Computed values

formula; symmetry; method; net magnetic moment [μB/atom]
Mn2Ni3As; R-3m; DFT (r2SCAN); 1.5
orthorhombic FePdPt₂O₆; Cmmm, No. 65; r2SCAN+U; 0.0
trigonal Ba₃UHf₂O₉; P3̄m1, No. 164; r2SCAN+U; 0.1
orthorhombic NiPaU₂S₅; Cmc2₁, No. 36; DFT (r2SCAN); 0.8
monoclinic NaFeS₂; C2/m, No. 12; r2SCAN+rVV10; 0.0
orthorhombic Li₃Ni₂F₇; Cmc2₁, No. 36; r2SCAN+U; 0.0
MnIn2Cr2S6; C2/m; DFT (r2SCAN); 0.0
monoclinic LiEuGdS₃; C2/m, No. 12; DFT (r2SCAN); 0.0